Simulation summary

- double perovskite Ba2O6SbY, Si_Sb: r2SCAN with HSE06 band edges (remark: further charges may be stable) zero-phonon line (ZPL) for electron capture at q = 0 4.31 eV, Franck-Condon shift dFC for capture of an electron by a center of charge 0 1.20 eV, mean energy of the phonons coupled to electron capture by a center of charge 0 60 meV, Huang–Rhys factor (lower bound) for electron capture in the 0 charge state 20.1, classical activation energy for non-radiative electron capture by a centre of charge 0 2.01 eV, PL peak position for radiative electron capture by the 0 charge state 3.11 eV
- Cs2NaInF6 (Fm-3m), (110) surface, ending in 2 F over Cs2NaInF2, from the bulk band edges: HSE06 electron affinity 1.99 eV
- zinc-blende SZn, V_Zn: r2SCAN with HSE06 band edges (remark: further charges may be stable) (2−/1−) thermodynamic transition level above the valence band edge 1.25 eV, (2−/1−) thermodynamic transition level below the conduction band edge 2.12 eV
- BiCoSe (P213), H_i, under the most favorable growth conditions for the defect: r2SCAN with HSE06 band edges defect formation enthalpy with the Fermi energy at midgap 1.06 eV
- InPd2Sc2(110) (P4/mbm), terminated by half a plane of In, with Sc beneath: r2SCAN out-of-plane displacement of outer indium atoms (positive away from the slab centre) -0.12 Å
- h-BN (P63/mmc), Al on B's site next to Al on B's site: HSE06 net magnetic moment of the defect with charge +1 1 Bohr magnetons
- Si, nearest-neighbor C_Si–Pt_Si pair: HSE06 (1−/0) thermodynamic transition level above the valence band edge 0.95 eV, (1−/0) thermodynamic transition level below the conduction band edge 0.19 eV
- CuGaTeSe (Cc), interstitial H: r2SCAN+rVV10 with HSE06 band edges (remark: further charges may be stable) (1−/1+) thermodynamic transition level above the valence band edge 0.66 eV, (1−/1+) thermodynamic transition level below the conduction band edge 0.70 eV
- MgO4Ru(001) (P2/c), terminated by half a plane of O, with half a plane of O, O, MgRu, O, O, O and O beneath: r2SCAN local magnetic moment of the topmost Ru atoms 0.60 Bohr magnetons
- As4BeSn2Zn(001) (I-42m), terminated by half a plane of BeZn, with 2 As beneath, from the bulk band edges: HSE06 electron affinity 4.57 eV
- Cd4Te3S (Pmm2), S vacancy, in the growth that favours it most: r2SCAN+rVV10 with HSE06 band edges E_f(q = +2, EF = E_VBM) 0.06 eV, E_f(q = 0, EF = E_VBM) 1.26 eV, E_f(q = -1, EF = E_VBM) 2.69 eV, E_f(q = -2, EF = E_VBM) 4.01 eV
- GeS7Sb4 (P21/m), V_S, crystallographic site 2e, x/a = 0.54, y/b = 0.25, z/c = 0.32: r2SCAN+rVV10 with HSE06 band edges (remark: further charges may be stable) ZPL position for hole capture by a center of charge -2 0.85 eV, reorganisation energy λ for hole capture by a centre of charge -2 0.29 eV, ⟨ħω⟩ (h⁺ capture, initial q = -2) 23 meV, lower bound on the HR factor for hole capture at charge -2 12.5, classical energy barrier for hole capture by multiphonon emission at charge -2 0.27 eV, free-to-bound emission peak (radiative hole capture, initial q = -2) 0.56 eV